Simulation summary

LaYO3 (lanthanum yttrium oxide) (No. 156)
functional: GGA-PBEsol
static dielectric constant ε_0: 21.7
measured: LaYO3 (Pnma): static permittivity 29 (film, La2O3 and Y2O3 combined 1:1)

ordered In0.5Ga0.5N (No. 156), (0001) in-plane biaxial strain of +2.4%, no out-of-plane cell relaxation
functional: MACE-MPA-0 (machine-learned potential)
E(ε) − E(0): 13.10 meV atom⁻¹
average in-plane normal stress (+ tensile, − compressive): 6.027 GPa